First-principles data

compound	symmetry	system	theory	ionization energy [eV]
CaO2	Pna21	(100) surface, 14.0 Å film	DFT-PBEsol	4.14